wurtzite CdSe (space group P63mc), Re-for-Cd substitution / HSE / closest rhenium–selenium distance, charge state +3: 2.34 Å / displacement of Re from the lattice site in charge state +3: 0.02 Å / closest rhenium–selenium distance, charge state +2: 2.38 Å / displacement of Re from the lattice site in charge state +2: 0.02 Å / closest rhenium–selenium distance, charge state 0: 2.58 Å / displacement of Re from the lattice site in charge state 0: 0.03 Å